A S_N center in Ta6CN2 in No. 162 (1/6 substitution) was studied in PBEsol, where its DOS within ~0.4 eV of E_F equals 0.359 states/eV per atom.